According to HSE06, an unsaturated bond on a C atom bonded to three Si atoms, close to the interface of Al2O3 on 4H-SiC(0001) (0.9 Å into the 4H-SiC from interface 2, the C face, (000-1), of 4H-SiC against Al2O3, total charge +1, reaction: C-H → bare C + H in a nearby bond) (remark: one path at one site in one model; the bonds that change differ from those named; this method missed its lab check) has an energy of the transition state relative to the neutral passivated site alone and a hole at the valence edge of 4H-SiC of 2.94 eV and an energy of the final state relative to the neutral passivated site alone and a hole at the valence edge of 4H-SiC of 0.33 eV.